* cubic diamond (C), substitutional Au impurity, charge -1, spin 1, about C3v symmetry, nucleus: C with 4 C at 1.47 to 1.56 Å, 2.66 Å from the atom with the most spin, mean of 3 alike: r2SCAN on HSE06 geometries (remark: in a test radical the isotropic part was over 25% off the all-electron value) isotropic HFCC for ¹³C -8.19 MHz, b(¹³C) (where A∥ = a + 2b) 0.37 MHz
* zinc-blende SiC, Ag substituting for Si, 3C polytype, charge -1, spin 1, about C3v symmetry, nucleus: C with 3 Si at 1.81 Å and 1 Ag at 2.12 Å, 3.52 Å from the atom with the most spin: PBEsol on HSE06 geometries isotropic HFCC for ¹³C -1.15 MHz, b(¹³C) (where A∥ = a + 2b) -0.48 MHz, ∫(ρ↑ − ρ↓) dV over the atom's Voronoi cell 0.041 electrons